DFT results

silicon magnesium aluminum oxide glass (Mg/(Si+Mg+Al) = 0.27, Al/(Si+Mg+Al) = 0.23); DFT-r2SCAN (remark: a learned potential made the glass); ε(0): 6.25
amorphous Sb26Ge18Se56; DFT-r2SCAN (remark: a learned potential made the glass); ε(0): 19.9